| crystal | symmetry | functional | result |
|---|---|---|---|
| orthorhombic Mn$_{2}$HfWO$_{8}$ | Cmmm, No. 65 | r2SCAN+U | Mn RMS displacement per axis at 298 K 0.067 angstrom; Hf RMS displacement per axis at 298 K 0.076 angstrom; W RMS displacement per axis at 298 K 0.060 angstrom; O RMS displacement per axis at 298 K 0.078 angstrom |
| orthorhombic Cs$_{2}$MnP$_{2}$O$_{7}$ | Pnma, No. 62 | r2SCAN+U | Cs RMS displacement per axis at 298 K 0.146 angstrom; Mn RMS displacement per axis at 298 K 0.110 angstrom; P RMS displacement per axis at 298 K 0.113 angstrom; O RMS displacement per axis at 298 K 0.154 angstrom |
| orthorhombic ZnF$_{2}$ | Pbcn, No. 60 | DFT-r2SCAN | Zn RMS displacement per axis at 298 K 0.086 angstrom; F RMS displacement per axis at 298 K 0.103 angstrom |
| monoclinic Ca$_{3}$Al$_{2}$P$_{4}$ | C2/c, No. 15 | DFT-r2SCAN | Ca RMS displacement per axis at 298 K 0.105 angstrom; Al RMS displacement per axis at 298 K 0.084 angstrom; P RMS displacement per axis at 298 K 0.087 angstrom |
| monoclinic SrFe$_{2}$O$_{4}$ | P2$_{1}$/m, No. 11 | r2SCAN+U | Sr RMS displacement per axis at 298 K 0.076 angstrom; Fe RMS displacement per axis at 298 K 0.067 angstrom; O RMS displacement per axis at 298 K 0.075 angstrom |
| MgMnMo2N4 | P2/c | DFT-r2SCAN | Mg RMS displacement per axis at 298 K 0.062 angstrom; Mn RMS displacement per axis at 298 K 0.076 angstrom; Mo RMS displacement per axis at 298 K 0.041 angstrom; N RMS displacement per axis at 298 K 0.058 angstrom |
| InTe | Fm-3m | r2SCAN+rVV10 | In RMS displacement per axis at 298 K 0.131 angstrom; Te RMS displacement per axis at 298 K 0.121 angstrom |
| rhombohedral CsIO$_{3}$ | R3m, No. 160 | DFT-r2SCAN | Cs RMS displacement per axis at 298 K 0.138 angstrom; I RMS displacement per axis at 298 K 0.109 angstrom; O RMS displacement per axis at 298 K 0.154 angstrom |
| orthorhombic Ba(OH)$_{2}$·3H$_{2}$O | Pnma, No. 62 | r2SCAN+rVV10 | Ba RMS displacement per axis at 298 K 0.110 angstrom; O RMS displacement per axis at 298 K 0.136 angstrom; H RMS displacement per axis at 298 K 0.171 angstrom |
| Ba3Al(BO3)3 | R-3 | DFT-r2SCAN | Ba RMS displacement per axis at 298 K 0.080 angstrom; Al RMS displacement per axis at 298 K 0.069 angstrom; B RMS displacement per axis at 298 K 0.074 angstrom; O RMS displacement per axis at 298 K 0.086 angstrom |
| Zn2TeSe | R3m | r2SCAN+rVV10 | Zn RMS displacement per axis at 298 K 0.119 angstrom; Te RMS displacement per axis at 298 K 0.103 angstrom; Se RMS displacement per axis at 298 K 0.101 angstrom |
| monoclinic La$_{5}$Sn$_{2}$O$_{12}$ | C2/m, No. 12 | DFT-r2SCAN | La RMS displacement per axis at 298 K 0.074 angstrom; Sn RMS displacement per axis at 298 K 0.066 angstrom; O RMS displacement per axis at 298 K 0.086 angstrom |